DFT results

With one-shot HSE06 on r2SCAN+rVV10 orbitals and geometries, we obtain for an isolated slab with 6 metal-atom layers built from bulk P42/nmc Hf0.5Zr0.5O2 in the (001) orientation (indexed on a 3.6 × 3.6 × 5.2 Å cell, Hf and Zr in alternate planes, with 1 NH3 taken up on each face per 26 Å² cell) (remark: not checked against measurements; the film left that phase as it relaxed, and what it became depends on the search; the bare film is only metastable) a total-energy change on adsorption per NH3 added to the pristine slab (negative if stabilizing) of -1.436 eV. With PBEsol on r2SCAN+rVV10 geometries, we obtain for an unsupported 8-cation-layer (101) slab cleaved from ferroelectric o-HfO2 (Pca21) (polar axis c, at -1.5% biaxial strain, with 1 × (OH⁻ added on the positive face and H⁺ added on the negative face) per 35 Å² cell) (remark: not checked against measurements; the bare film is only metastable) a H2O adsorption energy per pair of charges placed on the faces, relative to the clean slab (negative if exothermic) of -3.610 eV.